First-principles data

Task: estimate the r2SCAN+rVV10 result for a neutral Mo vacancy (6-fold site) in ZrMoN2 in P31m (36-atom cell, from the pure elements).
Answer: formation energy 4.12 eV